Calculated properties

Compound	Case	Method	Remark	Result
amorphous 1:3:2 indium-gallium-zinc oxide	Zn atom (bonded to 4 O; 2.59 Å from the defect) at interstitial H (charge -1; as H on metal; nearest metals Zn at 1.8 Å, In at 2.0 Å, Zn at 2.6 Å, Ga at 2.8 Å and Ga at 2.9 Å)	HSE06 on r2SCAN geometries	such values missed their lab check; a learned potential made the glass; usually not the lowest form at this charge	C_Q (e²qQ/h) of ⁶⁷Zn -29.6 MHz
amorphous In-Zn-O with In:Zn = 1:3	Zn atom (bonded to 4 O; 3.56 Å from the defect) at an O vacancy (charge 0; the missing O was bonded to 2 In and 1 Zn; nearest metals Zn at 1.2 Å, In at 1.9 Å, In at 2.1 Å, Zn at 3.2 Å and Zn at 3.4 Å)	LAK on r2SCAN geometries	such values missed their lab check; a learned potential made the glass	C_Q (e²qQ/h) of ⁶⁷Zn 13.4 MHz
amorphous In-Zn oxide (In:Zn = 1:2)	Zn atom (bonded to 5 O; to 4 O without the defect; 3.73 Å from the defect) at interstitial H (charge -1; as a hydroxyl; nearest metals Zn at 2.4 Å, Zn at 2.4 Å, Zn at 2.4 Å, Zn at 2.4 Å and In at 2.5 Å)	LAK on r2SCAN geometries	such values missed their lab check; a learned potential made the glass; it may ionize in a larger cell; metals trap two of the electrons, and in HSE06 such forms are almost never as stable as charge +1	C_Q (e²qQ/h) of ⁶⁷Zn -21.8 MHz
amorphous Ga-Zn oxide (Ga:Zn = 5:1)	Zn atom (bonded to 4 O; 3.67 Å from the defect) at interstitial H (charge -1; as a hydroxyl; nearest metals Ga at 2.4 Å, Ga at 2.6 Å, Zn at 2.7 Å, Ga at 3.0 Å and Ga at 3.2 Å)	DFT (r2SCAN)	such values missed their lab check; a learned potential made the glass; metals trap two of the electrons; includes a lasting rearrangement of the glass	C_Q (e²qQ/h) of ⁶⁷Zn 12.2 MHz; EFG tensor asymmetry 0.87
amorphous Ga-Zn-O with Ga:Zn = 1:1	Zn atom (bonded to 4 O; 3.52 Å from the defect) at interstitial H (charge +1; as a hydroxyl; nearest metals Zn at 2.5 Å, Ga at 2.5 Å, Ga at 2.5 Å, Ga at 2.6 Å and Zn at 2.8 Å)	LAK on r2SCAN geometries	such values missed their lab check; a learned potential made the glass; includes a lasting rearrangement of the glass	C_Q (e²qQ/h) of ⁶⁷Zn 19.2 MHz
amorphous Ga-Zn-O with Ga:Zn = 1:5	Zn atom (bonded to 4 O at 1.95 to 2.09 Å) (the higher in coupling of 2 such), sample 6, generated by quenching, no defect introduced	HSE06 on r2SCAN geometries	such values missed their lab check; a learned potential made the glass	C_Q (e²qQ/h) of ⁶⁷Zn 40.6 MHz
amorphous In-Zn oxide (In:Zn = 2:1)	Zn atom (neighbours O at 1.88, 1.91, 2.03 and 2.17 Å; nearest metal In at 3.05 Å; 3.6 Å from the defect) at an O vacancy (charge +2; the missing O was bonded to 3 In; nearest metals In at 2.1 Å, In at 2.5 Å, In at 2.8 Å, Zn at 3.0 Å and Zn at 3.3 Å)	HSE06 on r2SCAN geometries	such values missed their lab check; a learned potential made the glass; includes a lasting rearrangement of the glass; the sign means little, as η is near 1	C_Q (e²qQ/h) of ⁶⁷Zn 27.7 MHz; EFG tensor asymmetry 0.95
amorphous 3:1:1 indium-gallium-zinc oxide	Zn atom (bonded to 5 O; 2.91 Å from the defect) at interstitial H (charge +1; as a hydroxyl; nearest metals In at 2.5 Å, Ga at 2.6 Å, Zn at 2.6 Å, In at 2.6 Å and In at 2.7 Å)	DFT (r2SCAN)	such values missed their lab check; a learned potential made the glass; the sign means little, as η is near 1	C_Q (e²qQ/h) of ⁶⁷Zn 10.1 MHz; EFG tensor asymmetry 0.99
amorphous Ga-Zn oxide (Ga:Zn = 1:2)	Zn atom (bonded to 4 O; 3.51 Å from the defect) at an O vacancy with one H 2.1 Å away (charge +1; as H on metal; the missing O was bonded to 3 Ga; the metals nearest to the vacant site are Ga at 1.9 Å, Ga at 2.2 Å, Ga at 2.4 Å, Zn at 2.6 Å and Zn at 2.7 Å)	HSE06 on r2SCAN geometries	such values missed their lab check; a learned potential made the glass	C_Q (e²qQ/h) of ⁶⁷Zn 29.7 MHz
amorphous 1:1:4 indium-gallium-zinc oxide	Zn atom (bonded to 4 O; 3.86 Å from the defect) at an O vacancy with one H 4.2 Å away (charge -1; as H on metal; the missing O was bonded to 1 In and 3 Zn; the metals nearest to the vacant site are Ga at 1.5 Å, In at 1.8 Å, Zn at 2.5 Å, Zn at 2.6 Å and Zn at 3.3 Å)	HSE06 on r2SCAN geometries	such values missed their lab check; a learned potential made the glass; metals trap two of the electrons, and in HSE06 such forms are almost never as stable as charge +1; the sign means little, as η is near 1	C_Q (e²qQ/h) of ⁶⁷Zn 22.0 MHz
amorphous In-Ga-Zn oxide (In:Ga:Zn = 2:1:3)	Zn atom (bonded to 4 O and 1 H; to 4 O without the defect; 1.81 Å from the defect) at two interstitial H from a split H2 (charge 0; as one H on metal and a hydroxyl; the metals nearest to either H are Zn at 1.7 Å, Zn at 1.8 Å, Zn at 2.2 Å, In at 2.6 Å and In at 2.8 Å)	HSE06 on r2SCAN geometries	such values missed their lab check; a learned potential made the glass	C_Q (e²qQ/h) of ⁶⁷Zn 4.6 MHz
amorphous 3:2:1 indium-gallium-zinc oxide	Zn atom (bonded to 4 O; 3.70 Å from the defect) at an O vacancy holding two H (charge 0; as two H on metals; the missing O was bonded to 1 In, 1 Ga and 1 Zn; nearest metals Ga at 1.8 Å, Zn at 1.9 Å, In at 2.2 Å, Ga at 3.2 Å and Ga at 3.5 Å)	HSE06 on r2SCAN geometries	such values missed their lab check; a learned potential made the glass	C_Q (e²qQ/h) of ⁶⁷Zn -19.9 MHz
amorphous In-Zn-O with In:Zn = 1:5	Zn atom (bonded to 3 O; to 4 O without the defect; 2.08 Å from the defect) at an O vacancy (charge 0; the missing O was bonded to 1 In and 3 Zn; nearest metals Zn at 1.7 Å, In at 1.8 Å, Zn at 2.1 Å, Zn at 2.2 Å and Zn at 3.2 Å)	LAK on r2SCAN geometries	such values missed their lab check; a learned potential made the glass; includes a lasting rearrangement of the glass; the sign means little, as η is near 1	C_Q (e²qQ/h) of ⁶⁷Zn 20.7 MHz
amorphous 3:1:2 indium-gallium-zinc oxide	Zn atom (with a share of the trapped electrons; neighbours O at 1.92, 2.08 and 2.21 Å; nearest metal Ga at 2.47 Å; 2.64 Å from the defect) at interstitial H (charge -1; as a hydroxyl; nearest metals Ga at 2.3 Å, Zn at 2.6 Å, In at 2.7 Å, Ga at 2.8 Å and In at 2.8 Å)	LAK on r2SCAN geometries	such values missed their lab check; a learned potential made the glass; it may ionize in a larger cell; metals trap two of the electrons, and in HSE06 such forms are almost never as stable as charge +1	C_Q (e²qQ/h) of ⁶⁷Zn 29.1 MHz; EFG tensor asymmetry 0.70
amorphous In-Zn-O with In:Zn = 5:1	Zn atom (bonded to 5 O at 1.98 to 2.10 Å), sample 5, generated by quenching, no defect introduced	DFT (r2SCAN)	such values missed their lab check; a learned potential made the glass	C_Q (e²qQ/h) of ⁶⁷Zn 15.2 MHz; EFG tensor asymmetry 0.22
amorphous 5:1:6 indium-gallium-zinc oxide	Zn atom (bonded to 4 O; to 5 O without the defect; 3.68 Å from the defect) at an O vacancy (charge 0; the missing O was bonded to 4 Zn; nearest metals Zn at 1.6 Å, Zn at 1.6 Å, Zn at 1.7 Å, Zn at 2.1 Å and Ga at 3.5 Å)	LAK on r2SCAN geometries	such values missed their lab check; a learned potential made the glass	C_Q (e²qQ/h) of ⁶⁷Zn -17.7 MHz
amorphous 2:1:2 indium-gallium-zinc oxide	Zn atom (neighbours O at 2.03, 2.06, 2.19 and 2.50 Å; H at 1.57 Å; nearest metal Zn at 2.72 Å; 1.57 Å from the defect) at interstitial H (charge -1; as H on metal; nearest metals Zn at 1.6 Å, Ga at 2.9 Å, In at 3.0 Å, Zn at 3.0 Å and In at 3.5 Å)	HSE06 on r2SCAN geometries	such values missed their lab check; a learned potential made the glass; usually not the lowest form at this charge	C_Q (e²qQ/h) of ⁶⁷Zn -36.2 MHz; EFG tensor asymmetry 0.65
InGaZnO4 (amorphous, quench rate = 270 K/ps)	Zn atom (bonded to 4 O; 2.98 Å from the defect) at an O vacancy with one H 2.7 Å away (charge -1; as H on metal; the missing O was bonded to 1 In, 1 Ga and 1 Zn; the metals nearest to the vacant site are In at 1.3 Å, Ga at 1.6 Å, Zn at 2.7 Å, In at 3.1 Å and Ga at 3.4 Å)	LAK on r2SCAN geometries	such values missed their lab check; a learned potential made the glass; metals trap two of the electrons, and in HSE06 such forms are almost never as stable as charge +1	C_Q (e²qQ/h) of ⁶⁷Zn -23.7 MHz
amorphous 2:1:1 indium-gallium-zinc oxide	Zn atom (bonded to 4 O at 1.93 to 2.02 Å), sample 8, generated by quenching, no defect introduced	DFT (r2SCAN)	such values missed their lab check; a learned potential made the glass	C_Q (e²qQ/h) of ⁶⁷Zn 17.9 MHz; EFG tensor asymmetry 0.81
amorphous Ga-Zn-O with Ga:Zn = 2:1	Zn atom (bonded to 6 O; 3.60 Å from the defect) at interstitial H (charge -1; as H on metal; nearest metals Ga at 1.5 Å, Zn at 2.4 Å, Ga at 2.5 Å, Ga at 2.9 Å and Ga at 3.3 Å)	HSE06 on r2SCAN geometries	such values missed their lab check; a learned potential made the glass; usually not the lowest form at this charge	C_Q (e²qQ/h) of ⁶⁷Zn -24.6 MHz
amorphous 1:3:6 indium-gallium-zinc oxide	Zn atom (bonded to 4 O at 1.89 to 2.06 Å), sample 5, generated by quenching, no defect introduced	HSE06 on r2SCAN geometries	such values missed their lab check; a learned potential made the glass	C_Q (e²qQ/h) of ⁶⁷Zn 25.6 MHz
amorphous 5:1:3 indium-gallium-zinc oxide	Zn atom (bonded to 4 O; to 5 O without the defect; 2.59 Å from the defect) at an O vacancy with one H 2.4 Å away (charge -1; as H on metal; the missing O was bonded to 2 In, 1 Ga and 1 Zn; the metals nearest to the vacant site are In at 1.5 Å, In at 1.8 Å, Zn at 2.6 Å, Ga at 2.9 Å and Zn at 3.7 Å)	LAK on r2SCAN geometries	such values missed their lab check; a learned potential made the glass; it may ionize in a larger cell; metals trap two of the electrons, and in HSE06 such forms are almost never as stable as charge +1	C_Q (e²qQ/h) of ⁶⁷Zn -25.0 MHz
amorphous In-Zn-O with In:Zn = 1:1	Zn atom (bonded to 4 O; 2.29 Å from the defect) at an O vacancy (charge 0; the missing O was bonded to 2 In and 2 Zn; nearest metals Zn at 1.7 Å, In at 1.8 Å, In at 2.1 Å, Zn at 2.3 Å and Zn at 3.0 Å)	HSE06 on r2SCAN geometries	such values missed their lab check; a learned potential made the glass; the sign means little, as η is near 1	C_Q (e²qQ/h) of ⁶⁷Zn 20.7 MHz
amorphous 1:1:2 indium-gallium-zinc oxide	Zn atom (bonded to 5 O at 1.97 to 2.31 Å), sample 8, generated by quenching, no defect introduced	DFT (r2SCAN)	such values missed their lab check; a learned potential made the glass	C_Q (e²qQ/h) of ⁶⁷Zn -19.1 MHz; EFG tensor asymmetry 0.87